Computed values

| Compound | System | Method | Remark | Quadrupole coupling C_Q of ¹⁷O [MHz] |
|---|---|---|---|---|
| amorphous Ga-Zn oxide (Ga:Zn = 5:1) | O atom (bonded to 3 Ga; 3.08 Å from the defect) at interstitial H (charge -1; as a hydroxyl; nearest metals Ga at 2.4 Å, Ga at 2.4 Å, Zn at 2.9 Å, Ga at 2.9 Å and Ga at 3.3 Å) | LAK on r2SCAN geometries | such values missed their lab check; a learned potential made the glass; metals trap two of the electrons, and in HSE06 such forms are almost never as stable as charge +1 | 5.26 |